Calculated properties

r2SCAN meta-GGA predicts that CuIr₃ (space group R-3m) has a minimum optical phonon frequency ω_min at the Γ point (imaginary modes negative) of 76.07 1/cm.

GGA-PBEsol gives FeSi2 (space group P4/mmm) (+2% uniaxial strain along [001]) a minimum optical phonon frequency ω_min at the Γ point (imaginary modes negative) of 225.4 1/cm.

SevenNet-l3i5 (machine-learned potential) predicts that Mg2LaZn2 (space group I4/mmm) (-1% biaxial strain in the (110) plane) has a minimum optical phonon frequency ω_min at the Γ point (imaginary modes negative) of 59.68 1/cm.

rVV10 gives Ga₃InTe₂S₂ (space group P3m1) (+1.12% shear deformation between [1-100] and [11-20]) a minimum optical phonon frequency ω_min at the Γ point (imaginary modes negative) of 19.59 1/cm.

HSE06 hybrid DFT predicts that SrYGa (space group I4/mmm) has a minimum optical phonon frequency ω_min at the Γ point (imaginary modes negative) of 54.44 1/cm.

GGA-PBEsol gives HgPbSSe (space group P3m1) a minimum optical phonon frequency ω_min at the Γ point (imaginary modes negative) of 34.80 1/cm.

PET-MAD-S 1.6 (machine-learned potential) predicts that cinnabar cadmium(II) telluride has a minimum optical phonon frequency ω_min at the Γ point (imaginary modes negative) of 25.39 1/cm.

B3LYP predicts that InLa₂NaTe₄ (space group P2/m) has a minimum optical phonon frequency ω_min at the Γ point (imaginary modes negative) of 40.49 1/cm.

HSE06 hybrid DFT predicts that Zn₂Ag₂Sr (space group I4/mmm) (remark: doubtful: it relaxed to a cell whose proportions differ from the given one's by over 8%) has a minimum optical phonon frequency ω_min at the Γ point (imaginary modes negative) of 31.53 1/cm.

MACE-MPA-0 (machine-learned potential) predicts that ZnRh₂Ir (space group Cmmm) has a minimum optical phonon frequency ω_min at the Γ point (imaginary modes negative) of 77.27 1/cm.

GFN1-xTB (tight binding) predicts that InGaPAs (space group P3m1) has a minimum optical phonon frequency ω_min at the Γ point (imaginary modes negative) of 26.34 1/cm.

r2SCAN meta-GGA gives SrBaO₄ (space group Cmmm) ((100) biaxial strain, ε_∥ = +1%, ε_⊥ = 0) a minimum optical phonon frequency ω_min at the Γ point (imaginary modes negative) of -94.91 1/cm, an average electronic part of the relative permittivity of 3.211 and a n_∞ (orientational average) of 1.792.

GGA-PBEsol gives Cu₃O (space group P-31m) (at p = 6 GPa) a minimum optical phonon frequency ω_min at the Γ point (imaginary modes negative) of 107.0 1/cm.

MACE-MPA-0 (machine-learned potential) predicts that Sc₃Se₂S₂ (space group C2/m) ((001) biaxial strain, ε = +3%) has a minimum optical phonon frequency ω_min at the Γ point (imaginary modes negative) of 81.56 1/cm.

HSE06 hybrid DFT predicts that Mg₅Be₃S₆Se₂ (space group P3m1) has a minimum optical phonon frequency ω_min at the Γ point (imaginary modes negative) of 28.64 1/cm.

MACE-MPA-0 (machine-learned potential) predicts that α-titanium (+1% [11-20] uniaxial strain) has a minimum optical phonon frequency ω_min at the Γ point (imaginary modes negative) of 108.5 1/cm.